B6 Ca3 Rh8 (Fmmm, No. 69) | DFT-r2SCAN | mean net atomic charge of Ca from Bader analysis: 1.41 e | mean net atomic charge of Rh from Bader analysis: -0.47 e | mean net atomic charge of B from Bader analysis: -0.08 e
Bi2 Cd1 F12 (P-1, No. 2) | r2SCAN+rVV10 | mean net atomic charge of Bi from Bader analysis: 3.01 e | mean net atomic charge of Cd from Bader analysis: 1.58 e | mean net atomic charge of F from Bader analysis: -0.63 e
O5 Sr1 Te2 (P21/c, No. 14) | DFT-r2SCAN | mean net atomic charge of Sr from Bader analysis: 1.68 e | mean net atomic charge of Te from Bader analysis: 2.33 e | mean net atomic charge of O from Bader analysis: -1.27 e
O6 Sb1 Y1 Yb2 (P21/c, No. 14) | DFT-r2SCAN | mean net atomic charge of Yb from Bader analysis: 1.69 e | mean net atomic charge of Y from Bader analysis: 2.17 e | mean net atomic charge of Sb from Bader analysis: 2.90 e | mean net atomic charge of O from Bader analysis: -1.41 e
At2 Cl2 Nb1 (Immm, No. 71) | r2SCAN+rVV10 | mean net atomic charge of Nb from Bader analysis: 1.66 e | mean net atomic charge of At from Bader analysis: -0.23 e | mean net atomic charge of Cl from Bader analysis: -0.59 e
filled skutterudite NpFe4P12 | DFT-r2SCAN | mean net atomic charge of Np from Bader analysis: 1.66 e | mean net atomic charge of Fe from Bader analysis: 0.26 e | mean net atomic charge of P from Bader analysis: -0.22 e
Ag1 Al5 Sc6 (Cmmm, No. 65) | DFT-r2SCAN | mean net atomic charge of Sc from Bader analysis: 1.35 e | mean net atomic charge of Ag from Bader analysis: -1.42 e | mean net atomic charge of Al from Bader analysis: -1.33 e
Al8 Pd2 Sr1 (C2/m, No. 12) | DFT-r2SCAN | mean net atomic charge of Sr from Bader analysis: 1.28 e | mean net atomic charge of Pd from Bader analysis: -3.24 e | mean net atomic charge of Al from Bader analysis: 0.65 e
Ba1 Ir3 Zn2 (P6/mmm, No. 191) | DFT-r2SCAN | mean net atomic charge of Ba from Bader analysis: 1.28 e | mean net atomic charge of Ir from Bader analysis: -0.69 e | mean net atomic charge of Zn from Bader analysis: 0.40 e
Ag3 Ga2 Sn1 (Cmcm, No. 63) | DFT-r2SCAN | mean net atomic charge of Ag from Bader analysis: -0.24 e | mean net atomic charge of Ga from Bader analysis: 0.21 e | mean net atomic charge of Sn from Bader analysis: 0.30 e
Cu5 La12 Mg1 (Immm, No. 71) | DFT-r2SCAN | mean net atomic charge of La from Bader analysis: 0.68 e | mean net atomic charge of Mg from Bader analysis: -1.02 e | mean net atomic charge of Cu from Bader analysis: -1.43 e
Rh1 Si2 Ti1 (Pnma, No. 62) | DFT-r2SCAN | mean net atomic charge of Ti from Bader analysis: 1.40 e | mean net atomic charge of Rh from Bader analysis: -1.34 e | mean net atomic charge of Si from Bader analysis: -0.03 e